Computed values

At the PET-OMAD-S (machine-learned potential) level, Pt2SiGe (space group Pmc21) shows a polycrystalline shear wave velocity of 2.001 km s⁻¹ and a Debye temperature (elastic) of 269.0 K. According to PET-MAD-S 1.6 (machine-learned potential), AgCd3NbTa5 (space group Amm2) has a polycrystalline shear wave velocity of 2.031 km s⁻¹ and a Debye temperature (elastic) of 255.7 K. According to PBEsol, AgNi2Ru3 (space group P3m1) has a polycrystalline shear wave velocity of 3.019 km s⁻¹ and a Debye temperature (elastic) of 427.0 K. According to PET-OMAD-S (machine-learned potential), Cl4CsIRb4 (space group Imm2) has a polycrystalline shear wave velocity of 1.460 km s⁻¹ and a Debye temperature (elastic) of 143.0 K. At the PBEsol level, AuGaO3 (space group Cmmm) shows a polycrystalline shear wave velocity of 2.851 km s⁻¹ and a Debye temperature (elastic) of 420.7 K. At the PBEsol level, Cu2Hg2In2TeS5 (space group P1) shows a polycrystalline shear wave velocity of 1.857 km s⁻¹ and a Debye temperature (elastic) of 216.8 K. According to MACE-MPA-0 (machine-learned potential), HgS2Se2Zn3 (space group C2) has a polycrystalline shear wave velocity of 2.089 km s⁻¹ and a Debye temperature (elastic) of 243.2 K. According to PBEsol, rock salt magnesium selenide (space group Fm-3m) has a polycrystalline shear wave velocity of 3.240 km s⁻¹ and a Debye temperature (elastic) of 391.9 K.